DFT results

* O vacancy decorated with NH near the interface of amorphous SiO₂ on amorphous InGaZnO₄, d_int = 2.2 Å (in a-InGaZnO₄, from interface #1): r²SCAN (remark: one site in one model; a metastable level in HSE06; the glass itself may hold the carrier; the passivant doesn't stay bonded at the defect; the defect moves or rebonds away from this site; includes a wider rearrangement of the stack; an unsure charge correction; the same calculation in HSE06 missed its lab check) transition level above valence band of amorphous InGaZnO4 (+5/+4) 0.79 eV, transition level above valence band of amorphous InGaZnO4 (+4/+3) 1.24 eV